Calculated properties

Formula; Symmetry; Case; Functional; Remark; Result
ScN; Fm-3m, No. 225; under uniaxial tension along [100], all other stress components relaxed; r2SCAN; "not checked against measurements; in r2SCAN an instability sets in before the peak"; engineering tensile strain at the peak stress 20 %
InAs; F-43m, No. 216; under uniaxial tension along [211], all other stress components relaxed; PBEsol; not checked against measurements; engineering tensile strain at the peak stress 21.3 %
AlN; P6₃mc, No. 186; ordered alloy with Te substituting for 1 of 8 N atoms, wurtzite phase, neutral Al₈N₇Te cell with P3m1 symmetry, under uniaxial tensile stress in the [0001] direction; PBEsol; "not checked against measurements; the structure may change to another form before the highest stress; earlier instabilities weren't tested"; "engineering tensile strain at the peak stress 20 %; change in the ideal tensile strength from the pure host's -42.2 %"
MgAl₂O₄; Fd-3m, No. 227; spinel, [111] tension, all other stress components relaxed; PBEsol; not checked against measurements; engineering tensile strain at the peak stress 17.5 %
GaSb; F-43m, No. 216; under uniaxial tension along [221], all other stress components relaxed; RPBE; not checked against measurements; engineering tensile strain at the peak stress 17.5 %
TiAl₃; I4/mmm, No. 139; D0₂₂-type, tensile strain along [110] with all other stress components relaxed; r2SCAN; "not checked against measurements; run without spin, though a magnetic state lies lower at the highest stress"; engineering tensile strain at the peak stress 17.5 %
ZrN; Fm-3m; in tension along [210], other stresses relaxed; RPBE; not checked against measurements; engineering tensile strain at the peak stress 15 %
NbN; Fm-3m, No. 225; under uniaxial tension along [221], all other stress components relaxed; r2SCAN; "not checked against measurements; in r2SCAN the structure is unstable, or nearly so, even before it's strained; the functionals may not fail in the same way; earlier instabilities weren't tested"; engineering tensile strain at the peak stress 7.5 %
Al₃Sc; Pm-3m, No. 221; L12-ordered, fully relaxed [210] tensile test; PBEsol; not checked against measurements; engineering tensile strain at the peak stress 17.5 %
Mo₃Si; Pm-3n, No. 223; Cr₃Si-type crystal, [111] tensile test, cell otherwise free to relax; PBEsol; not checked against measurements; engineering tensile strain at the peak stress 20 %
P; Cmce; black-phosphorus-type structure, axes a < c < b, in tension along [100], other stresses relaxed; r2SCAN+rVV10; "not checked against measurements; in r2SCAN+rVV10 an instability sets in before the peak"; engineering tensile strain at the peak stress 25 %
Si3N4; P31c; α-Si3N4-type structure, in tension along [0001], other stresses relaxed; RPBE; not checked against measurements; engineering tensile strain at the peak stress 25 %